DFT results

HSEsol gives a 2D sheet of Hf3Pt2Se10 in C2/m (2 layers thick) an ionisation energy of 5.82 eV. hybrid DFT (HSE06) gives a (010) slab of Ba2SrSn2Sb4 in C2/m (10.7 Å thick layer) (remark: doubtful: this k-mesh is coarse for a metal) an ionisation energy of 3.33 eV. EV93 gives the (11-20) surface of HgZn4Se2Te3 in R3m (8.5 Å film) an ionisation energy of 5.00 eV. TM gives a (11-20) slab of YGaN2 in P3m1 (5.3 Å thick layer) (remark: doubtful: the cell isn't fully relaxed) an ionisation energy of 3.82 eV. hybrid DFT (HSE06) predicts that a (010) slab of SnSeTe in Pnma (8.1 Å thick layer) has an ionisation energy of 5.21 eV. SOGGA gives a sheet of Bi2In2Sb2Te9 in C2/m (2 layers) an ionisation energy of 5.01 eV. r2SCAN-L predicts that a 2D sheet of Cu2CrS4 in I-42m (3 layers thick) has an ionisation energy of 5.48 eV. DFT-PBEsol gives a (100) slab of Mg2CuInS4 in I-42m (11.2 Å thick layer) an ionisation energy of 5.02 eV. TASK gives a (001) slab of TlCl in Fm-3m (15.8 Å thick layer) an ionisation energy of 5.81 eV. hybrid DFT (HSE06) gives the (001) surface of GaAlCl4 in P21/c (14.1 Å film) an ionisation energy of 7.64 eV. DFT-PBEsol predicts that a (11-20) slab of CsBr3 in R-3m (9.6 Å thick layer) has an ionisation energy of 6.09 eV. DFT-PBEsol predicts that a (11-20) slab of KNaCu2Te2 in P-3m1 (6.6 Å thick layer) has an ionisation energy of 4.37 eV. HSE12 predicts that a (11-20)-cut slab of Rb2YScS4 (thickness: approx. 8 Å) has an ionisation energy of 5.25 eV. DFT-PBEsol predicts that a (100) slab of NaZnAsO4 in I-4 (10.2 Å thick layer) has an ionisation energy of 6.93 eV. r2SCAN+D3(BJ) gives a (100) slab of K2CdCl4 in C2/m (17.2 Å thick layer) an ionisation energy of 6.41 eV. rVV10 gives a sheet of N2S3Cl2 in P21 (3 layers) (remark: doubtful) an ionisation energy of 5.47 eV.